compound & space group & case & theory & surface relaxation Δz of the outer Eu atoms (relative to the slab center, outward positive) [Å] \\
\hline
EuCu & Pnma & (100) surface, ending in Eu over Cu & r²SCAN & -0.12 \\